{"formula": "NO on dried a-SiO2, free OH density 1.4 × 10¹⁴ cm⁻², with strained, exposed Si", "case": "undissociated, 0.69 molecules/nm²", "xc": "RPBE-D3//r2SCAN+rVV10", "remark": "the same calculation in r2SCAN+rVV10 missed its lab check; one small patch, and a learned potential made the glass; the surface is metastable, as it has a lower form", "adsorption energy, negative when adsorption is favourable [eV]": -0.20}
{"formula": "clean (110) surface of molybdenum", "case": "MoO2Br2 adsorbed on a full inhibitor layer of aniline (bound by aniline → C6H6N* + ½ H2; 2.6 per nm²), 1.54 nm² surface unit cell, gas-phase pressure of 10 Pa", "xc": "transition-state theory on rev-vdW-DF2//r2SCAN+rVV10", "remark": "not checked against measurements; the adsorbed precursor has a lower state, perhaps behind a barrier; the inhibitors move aside, over an unknown barrier; with estimated vibrations", "base-10 logarithm of the equilibrium fractional coverage of the intact adsorbate at 400 °C, without reactions": -8.2}
{"formula": "Cp adsorbed on Al/Ni-terminated NiAl(110) precovered with 2.4 Ni(Cp) per nm²", "case": "simulation cell of 1.64 nm² in the surface plane", "xc": "RPBE//rev-vdW-DF2", "remark": "the same calculation in rev-vdW-DF2 missed its lab check on clean surfaces; the clean surface's cell may differ in width", "weakening of adsorption relative to the clean surface (positive if weaker) [eV]": 1.24}
{"formula": "amorphous Si3N4 with 4.3 NH2 and 4.3 NH per nm²", "case": "bis(cyclopentadienyl)dimethylhafnium adsorbed on a full inhibitor layer of acetic acid (bound by AcOH + NH2* → C2H3O2* + NH3; 4.3 per nm²), 1.16 nm² cell", "xc": "HSE06-D3(BJ)//r2SCAN+rVV10", "remark": "not checked against measurements; one patch of a glass that a learned potential made; the slab has a lower form", "energy change on adsorption of the intact molecule (negative if bound) [eV]": -0.90}
{"formula": "a-InGaZnO4 at a low density of 5.53 g/cm³", "case": "In atom (neighbours O at 2.10, 2.13, 2.14 and 2.19 Å; H at 1.83 Å; nearest metal Zn at 2.99 Å; 1.83 Å from the defect) at an O vacancy holding two H (charge +2; as one H on metal and a hydroxyl; the missing O was bonded to 2 In and 2 Zn; nearest metals In at 1.9 Å, In at 2.1 Å, Zn at 2.4 Å, Zn at 3.1 Å and Ga at 3.6 Å)", "xc": "HSE06 ΔSCF on r2SCAN geometries", "remark": "not checked against measurements; a learned potential made the glass; without the cell's charged background, about 0.2 eV higher per unit of positive charge", "In 3d BE shift vs. mean In BE of the defect-free film [eV]": 0.78}
{"formula": "hydroxylated monoclinic HfO2 (001) facet with 7.6 μ-OH groups per nm²", "case": "surface Hf atom (bonded to 6 O, and to O of the adsorbate; 1.1 Å below the adsorbate-free surface's top heavy atom) beside reacted acetic acid (split into C2H3O2 (on Hf) and H (on O)), at a coverage of 0.95/nm²", "xc": "r2SCAN on r2SCAN+rVV10 geometries", "remark": "other products may be lower", "Q_Bader of Hf (ground state) [e]": 2.69, "Bader charge on Hf in the core-hole state, including the charge of the hole [e]": 2.83}
{"formula": "Cu_4 on Ru(0001)-(2×2)-O (0.25 ML, hcp sites)", "case": "most stable structure located, not reacted with the substrate", "xc": "r2SCAN+rVV10", "remark": "this method missed its lab check; rests on an intact structure that is metastable against reacting with the surface; the slab's magnetism may be an artefact", "per-atom dissociation energy of the supported cluster into isolated adatoms [eV]": 0.40, "dissociation energy for loss of one atom as an isolated adatom [eV]": 0.45, "formation energy per atom relative to the bulk metal [eV]": 0.58, "cohesive energy per atom of the adsorbed cluster, including its bonding to the surface, vs. free atoms (positive = bound) [eV]": 3.56, "energy cost of dividing into two surface-bound clusters with 2 and 2 atoms [eV]": 0.85}
{"formula": "3C-SiC", "case": "Cu interstitial defect, charge +1, defect conc. 1E20 cm-3, w/o free-carrier scattering", "xc": "HSE06 (partly with r2SCAN force constants) + T-matrix and Boltzmann transport", "remark": "the same calculation in r2SCAN missed its lab check on dopants that give free carriers; the defect's scattering is probably a little low; may not be converged in the phonon mesh", "kL (T = 200 K) [W m-1 K-1]": 311, "kL (T = 400 K) [W m-1 K-1]": 182, "kL (T = 600 K) [W m-1 K-1]": 131}
{"formula": "IrSi", "sg": "Pnma", "case": "antisite disorder, long-range order parameter 0.76, where 1 is ordered and 0 random", "xc": "DFT (PBEsol)", "remark": "part may come from the host's own distortion; the lattice partly rebuilt itself on relaxing; a cell changed shape, which a film might not allow", "RMS atomic displacement from lattice sites [Å]": 0.47, "largest principal strain against the perfect crystal at equal volume (in any cell, uncertain by up to 2 points) [%]": 10.1}
{"formula": "diamond-cubic Ge", "sg": "Fd-3m", "case": "lattice vacancy, at the measured lattice, charge -2, spin 1, about C3v symmetry, nucleus: Ge with 4 Ge at 2.46 to 2.52 Å, 4.44 Å from the atom with the most spin, mean of 3 alike", "xc": "DD-PBE0 on HSE06 geometries", "remark": "the ground state is unsure; probably depends on the cell's size; sensitive to the k-mesh; the isotropic part lacks core polarization", "isotropic component of the germanium-73 hyperfine tensor [MHz]": -2.98, "⁷³Ge dipolar hyperfine constant T (A∥ = a_iso + 2T) [MHz]": -0.49}
{"formula": "ScRh6P4", "sg": "P-6", "case": "r2SCAN structure", "xc": "r2SCAN + Boltzmann transport with a constant mean free path", "remark": "this method missed its lab check; so anisotropic that a polycrystal's value can lie far from the mean", "apparent carrier conc. n_Hall at 295 K (from magnitude of avg. RH) [×10²² cm⁻³]": 1.54, "295 K Hall mobility per nm of MFP [cm²/(V s)]": 1.25}
{"formula": "amorphous HfO2 on an amorphous In3GaZn2O8 substrate", "case": "O vacancy with added H (charge +3; 0.3 Å into the amorphous HfO2 from the interface; nearest its centre are H at 0.0 Å, O at 1.0 Å and O at 1.9 Å) in a stack", "xc": "PBEsol on HSE06 geometries", "remark": "atoms' shifts narrowly missed their lab check; one small model of the interface; includes a wider rearrangement of the stack; atoms move off their sites; the passivant doesn't stay bonded at the defect", "defect-induced initial-state O 1s core-level shift for one atom 1.0 Å from the defect center [eV]": 1.65, "defect-induced initial-state O 1s core-level shift for one atom 1.9 Å from the defect center [eV]": 0.87, "defect-induced initial-state O 1s core-level shift for one atom 2.3 Å from the defect center [eV]": 0.54, "defect-induced initial-state Zn 2p core-level shift for one atom 2.4 Å from the defect center [eV]": 0.48, "defect-induced initial-state Hf 4f core-level shift for one atom 2.4 Å from the defect center [eV]": 0.62, "defect-induced initial-state Hf 4f core-level shift for one atom 2.5 Å from the defect center [eV]": 0.70}